First-principles data

crystal  space group  system  method  remark  result
ferroelectric orthorhombic HfO$_2$  -  Sr-Ti pair (Sr$_{\mathrm{Hf}}$–Ti$_{\mathrm{Hf}}$), ground-state structure at each charge state q  HSE06  the pair may not be bound; not checked against measurements  relaxation volume ΔV$_{rel}$ of the -3 charge state, Fermi energy at the valence band edge 15.3 Å^3; relaxation volume in charge state -3 with the Fermi level at the conduction band minimum 11.1 Å^3
4H-SiC  #186  Al-O pair (Al$_{\mathrm{Si}}$–O$_{\mathrm{i}}$), ground-state structure at each charge state q  r²SCAN  not checked against measurements  relaxation volume of the defect with charge 0 13.1 Å^3; biaxial strain coefficient of the formation energy, (001) plane, tensile strain positive, charge state q = 0 -288 meV/%; dE_f/dε for uniaxial stress ∥ [100] (ε > 0 in tension, q = 0, min. over orientations) -140 meV/%; strain sensitivity of the defect formation energy under [100] uniaxial tensile stress, signed maximum over orientations (q = 0) -67 meV/%